When a film of P-3m1 CaZn2P2(0001) on P-3m1 TiS2(0001) is calculated with r2SCAN+rVV10, the interface separation energy is 0.56 J/m2, the minimum atom–atom distance between film and substrate is 2.64 angstrom and the potential step due to the interface dipole is -1.35 eV.